Relaxed structures from a DFT study of Ti on Si's site at the Si core of the 90° Shockley partial in SiC (F-43m)

They can include metastable forms and reference structures, such as a clean host or a free molecule. Learned potentials proposed many of the starting structures, and made any amorphous part.

The defect in the dipole's cell (C288Si287Ti), relaxed in r2SCAN:
576
Lattice="15.0888 -15.1411 0.0158 16.9147 15.1411 -0.0209 0 0 12.3218" pbc="T T T"
Si 17.458 -12.287 0.011
C 12.054 -10.414 0.011
Si 13.837 -9.778 0.01
C 8.442 -7.879 0.018
C 13.824 -7.882 0.007
Si 15.609 -7.255 0.006
C 15.647 -5.364 0.005
C 20.927 -5.383 0.005
Si 22.699 -4.787 0.022
Si 6.596 -4.693 0.014
Si 12.092 -4.71 0.003
Si 17.434 -4.735 0.003
C 22.753 -2.902 0.024
C 27.84 -2.916 0.007
C 6.515 -2.802 0.01
C 17.543 -2.846 0
Si 2.853 -2.199 0.006
Si 14.044 -2.194 0
C 2.608 -0.31 0.03
C 14.308 -0.311 0
Si 0.805 0.321 0.003
Si 6.049 0.356 0.019
C 16.285 2.213 -0.004
C 27.267 2.159 0.006
Si 18.085 2.843 -0.006
Si 29.043 2.831 -0.006
Si 12.832 2.902 -0.002
C 18.155 4.734 0
C 23.55 4.683 0.029
C 12.869 4.767 0.004
Si 25.352 5.333 0.006
Si 14.631 5.379 0.002
Si 19.951 5.355 0.005
C 9.339 7.243 -0.004
C 14.634 7.256 0.005
C 19.965 7.253 0.003
Si 11.102 7.853 0.019
Si 16.397 7.887 0
Si 21.754 7.888 0.008
C 11.078 9.715 0.046
C 16.356 9.774 -0.005
C 21.725 9.79 -0.002
Si 12.823 10.356 0.005
Si 18.118 10.407 -0.008
Si 14.465 12.908 -0.018
Si 10.934 0.504 0.132
Si 23.546 2.757 0.065
Si 24.522 -2.324 0.17
C 25.055 -0.5 0.606
Si 8.84 0.523 1.154
C 26.589 -0.493 1.316
C 9.462 -2.73 1.399
C 13.051 -12.935 1.547
C 14.738 -10.406 1.549
C 20.032 -10.373 1.531
Si 16.506 -9.773 1.547
C 11.131 -7.885 1.548
C 16.492 -7.886 1.545
C 21.775 -7.884 1.537
Si 12.93 -7.252 1.548
Si 18.262 -7.253 1.544
Si 23.545 -7.294 1.549
C 18.293 -5.371 1.543
C 12.968 -5.35 1.548
Si 20.068 -4.755 1.545
Si 9.367 -4.658 1.517
Si 14.775 -4.728 1.546
C 20.151 -2.87 1.539
C 3.782 -2.822 1.543
C 14.886 -2.835 1.547
Si 16.702 -2.204 1.539
Si 11.356 -2.137 1.526
C 22.174 -0.382 1.489
C 16.944 -0.317 1.525
Si 18.767 0.311 1.498
Si 30.17 0.312 1.511
C 3.26 2.225 1.533
C 13.659 2.227 1.539
C 18.965 2.199 1.528
C 8.457 2.329 1.457
Si 20.798 2.804 1.533
Si 4.985 2.896 1.516
Si 15.434 2.853 1.539
Si 10.211 2.956 1.523
C 15.498 4.739 1.542
C 20.847 4.709 1.543
C 26.244 4.668 1.54
C 10.222 4.802 1.536
Si 6.697 5.4 1.506
Si 11.993 5.386 1.544
Si 17.276 5.368 1.54
C 17.286 7.258 1.541
Si 13.746 7.875 1.547
Si 19.065 7.887 1.541
C 13.709 9.75 1.548
C 19.027 9.781 1.536
Si 15.457 10.395 1.536
Si 20.804 10.423 1.535
C 15.362 12.28 1.523
Si 17.099 12.929 1.522
C 16.882 14.821 1.518
Si 14.813 -12.296 1.55
Si 11.132 -9.803 1.552
Si 7.542 -7.228 1.561
C 23.541 -5.446 1.558
C 7.543 -5.292 1.553
Si 25.289 -4.838 1.625
Si 21.925 -2.273 1.553
Si 26.962 -2.329 1.555
Si 5.558 -2.165 1.57
C 5.325 -0.269 1.611
C 11.783 -0.286 1.583
Si 3.473 0.339 1.564
Si 13.522 0.336 1.555
Si 26.269 2.729 1.552
Si 22.654 5.329 1.568
C 11.988 7.246 1.556
C 22.665 7.252 1.551
C 25.261 -2.995 1.715
C 24.385 2.108 1.657
Si 23.921 0.233 1.869
C 9.19 -0.174 2.885
Ti 8.512 -2.056 3.023
C 29.275 -0.336 3.011
Si 21.344 0.268 3.019
Si 27.4 0.266 2.964
Si 7.583 2.946 3.008
C 7.581 4.8 3.04
C 15.714 -12.927 3.089
Si 17.464 -12.289 3.092
C 12.051 -10.421 3.089
C 17.395 -10.404 3.087
Si 13.834 -9.782 3.088
Si 19.15 -9.764 3.08
C 8.442 -7.881 3.097
C 13.824 -7.886 3.086
C 19.132 -7.891 3.082
Si 15.609 -7.256 3.085
Si 20.895 -7.276 3.079
Si 10.238 -7.231 3.085
C 15.647 -5.366 3.084
C 20.904 -5.418 3.084
C 10.261 -5.303 3.073
Si 22.669 -4.847 3.092
Si 6.611 -4.65 3.097
Si 12.085 -4.7 3.087
Si 17.433 -4.736 3.083
C 22.676 -3.02 3.089
C 27.844 -2.903 3.102
C 12.176 -2.8 3.095
C 17.539 -2.848 3.08
C 6.477 -2.736 3.1
Si 2.846 -2.204 3.09
Si 14.034 -2.188 3.09
Si 19.329 -2.224 3.077
C 2.616 -0.31 3.088
C 14.309 -0.305 3.111
C 19.551 -0.336 3.056
Si 0.817 0.321 3.071
Si 16.114 0.324 3.086
Si 10.924 0.393 3.088
C 16.292 2.212 3.078
C 21.661 2.157 3.096
C 27.243 2.165 3.065
C 5.831 2.337 3.067
C 11.046 2.27 3.059
Si 18.091 2.84 3.073
Si 29.032 2.82 3.061
Si 12.81 2.873 3.076
C 12.855 4.748 3.083
C 18.159 4.732 3.078
C 23.546 4.682 3.129
Si 25.352 5.33 3.087
Si 9.343 5.401 3.072
Si 14.624 5.369 3.082
Si 19.954 5.354 3.083
C 14.628 7.248 3.085
C 9.337 7.253 3.082
C 19.968 7.255 3.08
Si 11.106 7.848 3.102
Si 16.394 7.883 3.081
Si 21.759 7.894 3.086
C 11.088 9.7 3.129
C 16.352 9.769 3.077
C 21.734 9.803 3.077
Si 12.823 10.359 3.094
Si 18.114 10.404 3.074
C 18.009 12.293 3.065
Si 14.459 12.917 3.056
Si 6.014 0.48 3.211
Si 23.534 2.758 3.186
Si 24.356 -2.348 3.267
C 23.845 -0.514 3.731
Si 8.132 0.508 4.248
C 22.307 -0.503 4.405
C 26.732 -0.38 4.548
C 8.442 2.322 4.544
C 13.037 -12.938 4.623
Si 14.807 -12.301 4.628
C 14.734 -10.41 4.629
C 20.031 -10.37 4.628
Si 11.15 -9.78 4.63
Si 16.504 -9.776 4.627
C 11.141 -7.873 4.624
C 16.489 -7.889 4.626
C 21.777 -7.883 4.62
Si 18.259 -7.257 4.622
Si 23.546 -7.284 4.637
Si 7.541 -7.23 4.638
Si 12.936 -7.247 4.626
C 18.288 -5.378 4.623
C 23.543 -5.43 4.644
C 7.543 -5.299 4.632
C 12.973 -5.35 4.622
Si 20.061 -4.768 4.622
Si 9.368 -4.668 4.625
Si 14.778 -4.729 4.624
C 20.137 -2.894 4.62
C 3.764 -2.84 4.639
C 14.892 -2.84 4.624
Si 21.907 -2.33 4.611
Si 26.956 -2.272 4.632
Si 5.523 -2.168 4.63
Si 16.704 -2.204 4.621
C 16.947 -0.319 4.621
Si 3.415 0.331 4.646
Si 13.454 0.345 4.65
Si 18.748 0.314 4.603
Si 30.149 0.309 4.571
C 3.255 2.226 4.621
C 13.647 2.227 4.621
C 18.953 2.204 4.617
Si 15.431 2.849 4.618
Si 20.778 2.819 4.621
Si 26.339 2.808 4.638
Si 4.982 2.902 4.617
Si 10.203 2.907 4.595
C 15.496 4.736 4.621
C 20.84 4.719 4.628
C 26.279 4.713 4.623
C 10.216 4.77 4.608
Si 22.647 5.34 4.65
Si 6.699 5.397 4.592
Si 11.986 5.373 4.625
Si 17.275 5.364 4.619
C 11.985 7.238 4.638
C 17.285 7.254 4.62
C 22.661 7.257 4.631
Si 13.745 7.868 4.627
Si 19.064 7.882 4.62
C 13.711 9.742 4.628
C 19.023 9.774 4.615
Si 15.456 10.396 4.616
Si 20.798 10.414 4.617
C 15.361 12.286 4.603
Si 17.1 12.93 4.604
C 16.884 14.824 4.585
Si 25.298 -4.827 4.684
C 25.276 -2.975 4.74
C 9.453 -2.751 4.672
Si 11.313 -2.145 4.652
C 5.161 -0.292 4.68
C 11.598 -0.259 4.694
C 24.558 2.142 4.741
Si 24.988 0.259 4.954
C 7.831 -0.285 5.96
Si 21.517 0.259 6.049
Si 8.312 -2.142 6.103
C 19.639 -0.339 6.103
C 29.358 -0.339 6.127
Si 27.565 0.264 6.082
C 21.693 2.157 6.138
C 5.876 2.251 6.143
Si 7.589 2.932 6.1
C 7.579 4.787 6.126
Si 9.344 5.387 6.147
Si 14.465 12.908 6.144
C 15.708 -12.927 6.17
Si 17.458 -12.287 6.171
C 12.054 -10.414 6.172
C 17.395 -10.4 6.167
Si 13.837 -9.778 6.171
Si 19.149 -9.747 6.161
C 8.442 -7.881 6.179
C 13.824 -7.882 6.168
C 19.137 -7.873 6.162
Si 15.609 -7.255 6.167
Si 20.906 -7.257 6.161
Si 10.242 -7.243 6.167
C 15.646 -5.364 6.166
C 20.927 -5.383 6.166
C 10.273 -5.334 6.155
Si 22.699 -4.788 6.183
Si 6.595 -4.695 6.172
Si 12.092 -4.712 6.163
Si 17.434 -4.735 6.164
C 22.753 -2.902 6.184
C 27.84 -2.917 6.169
C 6.513 -2.805 6.166
C 12.209 -2.819 6.164
C 17.543 -2.846 6.162
Si 2.853 -2.2 6.179
Si 14.043 -2.196 6.166
Si 19.34 -2.222 6.153
C 2.611 -0.31 6.193
C 14.305 -0.312 6.166
Si 0.807 0.321 6.165
Si 16.102 0.324 6.153
Si 6.051 0.354 6.174
C 16.284 2.212 6.16
C 27.267 2.159 6.167
C 11.076 2.349 6.152
Si 18.084 2.843 6.156
Si 23.545 2.757 6.227
Si 29.043 2.83 6.155
Si 12.829 2.901 6.16
C 18.155 4.733 6.162
C 23.55 4.683 6.19
C 12.868 4.766 6.166
Si 25.351 5.333 6.166
Si 14.63 5.378 6.163
Si 19.951 5.354 6.166
C 9.338 7.241 6.158
C 14.633 7.255 6.167
C 19.964 7.252 6.164
Si 11.102 7.852 6.18
Si 16.397 7.887 6.161
Si 21.753 7.887 6.168
C 11.078 9.715 6.208
C 16.356 9.773 6.158
C 21.724 9.788 6.158
Si 12.823 10.355 6.167
Si 18.118 10.407 6.156
C 18.013 12.297 6.152
Si 24.521 -2.324 6.331
Si 10.924 0.504 6.297
C 25.055 -0.5 6.767
Si 8.82 0.504 7.326
C 26.588 -0.493 7.477
C 9.408 -2.734 7.616
C 8.452 2.318 7.624
C 13.052 -12.935 7.708
Si 14.814 -12.296 7.711
C 14.738 -10.406 7.71
C 20.032 -10.371 7.69
Si 11.132 -9.803 7.714
Si 16.506 -9.773 7.708
C 11.131 -7.887 7.71
C 16.492 -7.886 7.706
C 21.775 -7.884 7.697
Si 12.93 -7.253 7.709
Si 18.262 -7.253 7.704
Si 23.545 -7.294 7.71
Si 7.544 -7.23 7.721
C 12.968 -5.351 7.709
C 18.293 -5.371 7.704
C 23.54 -5.446 7.719
C 7.547 -5.297 7.709
Si 20.068 -4.755 7.706
Si 9.366 -4.663 7.671
Si 14.774 -4.729 7.708
C 20.152 -2.871 7.7
C 3.816 -2.814 7.718
C 14.886 -2.836 7.71
Si 21.925 -2.273 7.714
Si 26.961 -2.329 7.716
Si 16.703 -2.205 7.701
Si 5.603 -2.147 7.73
Si 11.343 -2.15 7.687
C 22.174 -0.382 7.65
C 11.762 -0.297 7.75
C 16.944 -0.318 7.688
Si 3.478 0.341 7.724
Si 13.507 0.33 7.719
Si 18.767 0.311 7.659
Si 30.17 0.312 7.673
C 3.261 2.227 7.693
C 13.652 2.221 7.701
C 18.965 2.199 7.689
Si 26.269 2.729 7.713
Si 20.798 2.805 7.695
Si 4.983 2.9 7.676
Si 10.203 2.948 7.684
Si 15.429 2.851 7.701
C 15.496 4.737 7.703
C 20.848 4.71 7.704
C 26.244 4.668 7.701
C 10.22 4.796 7.698
Si 22.655 5.33 7.729
Si 6.697 5.4 7.667
Si 11.99 5.381 7.705
Si 17.276 5.368 7.702
C 11.987 7.243 7.717
C 17.288 7.259 7.702
C 22.666 7.253 7.711
Si 13.745 7.873 7.708
Si 19.069 7.891 7.702
C 13.709 9.749 7.71
C 19.035 9.787 7.698
Si 15.457 10.395 7.698
Si 20.815 10.43 7.697
C 15.362 12.28 7.687
Si 17.099 12.93 7.687
C 16.883 14.821 7.68
Si 25.289 -4.838 7.786
C 5.336 -0.259 7.773
C 24.385 2.108 7.818
C 25.26 -2.995 7.875
Si 23.921 0.233 8.03
C 9.095 -0.276 9.055
Si 27.399 0.266 9.125
C 15.714 -12.927 9.25
C 17.395 -10.404 9.247
Si 13.834 -9.782 9.249
Si 19.15 -9.763 9.241
C 13.824 -7.886 9.248
C 19.132 -7.891 9.243
Si 15.609 -7.257 9.246
Si 20.895 -7.276 9.24
Si 10.237 -7.23 9.246
C 15.648 -5.367 9.245
C 20.903 -5.418 9.245
C 10.257 -5.301 9.234
Si 12.082 -4.703 9.248
Si 17.434 -4.737 9.244
C 17.541 -2.849 9.241
Si 19.33 -2.224 9.238
Si 8.598 -2.102 9.183
C 2.621 -0.308 9.248
C 19.552 -0.336 9.217
C 29.274 -0.335 9.172
Si 0.819 0.322 9.231
Si 16.111 0.324 9.246
Si 21.344 0.269 9.18
C 11.018 2.238 9.219
C 16.29 2.212 9.238
C 27.243 2.165 9.226
C 5.824 2.349 9.228
Si 18.091 2.841 9.234
Si 29.032 2.82 9.222
Si 7.58 2.946 9.173
Si 12.793 2.856 9.236
C 12.847 4.736 9.244
C 18.161 4.735 9.239
C 7.58 4.8 9.201
Si 25.352 5.33 9.248
Si 9.342 5.399 9.233
Si 14.619 5.363 9.243
Si 19.958 5.358 9.244
C 14.627 7.245 9.246
C 9.337 7.252 9.243
C 19.976 7.265 9.241
Si 16.394 7.882 9.242
Si 21.77 7.906 9.247
C 16.355 9.77 9.238
C 21.759 9.83 9.238
Si 18.119 10.406 9.235
C 18.018 12.295 9.226
Si 14.458 12.917 9.217
Si 17.465 -12.288 9.253
C 12.051 -10.422 9.251
C 8.442 -7.882 9.258
Si 22.668 -4.846 9.252
Si 6.65 -4.637 9.256
C 22.676 -3.02 9.25
C 27.842 -2.903 9.263
C 12.168 -2.804 9.257
C 6.641 -2.669 9.254
Si 2.86 -2.199 9.25
Si 14.03 -2.19 9.251
C 14.304 -0.307 9.271
Si 10.87 0.348 9.251
C 21.661 2.157 9.257
Si 23.534 2.758 9.347
C 23.547 4.683 9.29
Si 11.105 7.847 9.263
C 11.087 9.699 9.29
Si 12.822 10.358 9.255
Si 24.356 -2.348 9.428
Si 6.013 0.498 9.376
C 23.845 -0.514 9.892
Si 8.107 0.512 10.411
C 22.307 -0.503 10.566
C 26.732 -0.38 10.709
Si 30.149 0.31 10.731
C 8.441 2.321 10.708
C 16.884 14.824 10.744
C 13.037 -12.938 10.784
Si 14.808 -12.301 10.789
C 14.734 -10.41 10.79
C 20.03 -10.367 10.791
Si 11.15 -9.78 10.791
Si 16.504 -9.776 10.788
C 11.14 -7.872 10.786
C 16.489 -7.889 10.787
C 21.777 -7.881 10.78
Si 18.259 -7.258 10.783
Si 23.545 -7.284 10.797
Si 7.543 -7.23 10.799
Si 12.936 -7.247 10.787
C 18.288 -5.378 10.785
C 23.542 -5.429 10.805
C 7.547 -5.299 10.796
C 12.973 -5.35 10.784
Si 20.061 -4.768 10.783
Si 25.298 -4.826 10.844
Si 9.363 -4.662 10.786
Si 14.778 -4.729 10.785
C 20.138 -2.894 10.782
C 3.799 -2.832 10.785
C 14.893 -2.84 10.783
C 9.401 -2.733 10.776
Si 21.908 -2.329 10.772
Si 26.956 -2.272 10.793
Si 11.301 -2.152 10.812
Si 16.705 -2.205 10.781
Si 5.568 -2.147 10.79
C 5.162 -0.284 10.843
C 16.947 -0.319 10.78
Si 3.416 0.333 10.808
Si 13.446 0.341 10.806
Si 18.748 0.315 10.763
C 3.254 2.227 10.783
C 13.641 2.223 10.78
C 18.953 2.205 10.777
Si 15.428 2.848 10.777
Si 20.779 2.82 10.782
Si 26.339 2.808 10.799
Si 4.979 2.906 10.781
Si 10.197 2.903 10.757
C 15.495 4.735 10.782
C 20.841 4.72 10.788
C 26.279 4.713 10.784
C 10.216 4.768 10.769
Si 22.648 5.342 10.81
Si 6.698 5.4 10.752
Si 11.984 5.371 10.786
Si 17.276 5.365 10.78
C 11.985 7.236 10.798
C 17.287 7.255 10.781
C 22.663 7.26 10.792
Si 13.745 7.867 10.788
Si 19.068 7.886 10.781
C 13.711 9.741 10.788
C 19.032 9.78 10.775
Si 15.456 10.396 10.776
Si 20.81 10.421 10.776
C 15.361 12.286 10.762
Si 17.1 12.931 10.761
C 25.275 -2.975 10.901
C 11.585 -0.268 10.852
C 24.558 2.142 10.902
Si 24.988 0.259 11.115
C 7.829 -0.278 12.129
Si 8.313 -2.131 12.245
Si 21.517 0.259 12.209
Si 27.565 0.264 12.243
C 15.707 -12.927 12.332
C 17.395 -10.4 12.329
Si 19.148 -9.747 12.324
C 19.137 -7.873 12.325
Si 20.906 -7.256 12.322
Si 10.241 -7.239 12.327
C 10.271 -5.326 12.315
C 12.209 -2.817 12.32
Si 19.34 -2.222 12.313
C 19.639 -0.339 12.263
C 29.358 -0.339 12.287
Si 16.103 0.324 12.311
C 21.693 2.158 12.299
C 5.877 2.252 12.306
C 11.079 2.351 12.312
Si 7.589 2.937 12.258
C 7.578 4.792 12.286
Si 9.344 5.389 12.307
C 18.013 12.296 12.303
